First-principles data

Calculations on a La–Sc defect pair (La_Hf–Sc_Hf) in monoclinic hafnium oxide (charge -1, spin 1/2, about C1 symmetry, nucleus: O with 3 Hf at 2.04 to 2.13 Å, 4.88 Å from the atom with the most spin) with r2SCAN on HSE06 geometries (remark: this charge is never the stable one; in a test radical the isotropic part was over 25% off the all-electron value) yield a Fermi contact hyperfine coupling a_iso of ¹⁷O of -4.41 MHz and a ¹⁷O dipolar hyperfine coupling T (A∥ = a_iso + 2T) of -3.58 MHz.